1. Sn_6/CH3–Si(111) (one CH3 on each top-layer Si atom), lowest-energy 3D or upright configuration: r2SCAN+rVV10 minimum intra-cluster Sn-Sn bond length 2.87 Å, shortest bond length to surface H 3.28 Å, qB(cluster) 0.05 e, Hirshfeld-partitioned net spin moment on the supported cluster 0.0 Bohr magnetons, adhesion energy relative to the free cluster frozen in its supported geometry (positive = bound) 0.47 eV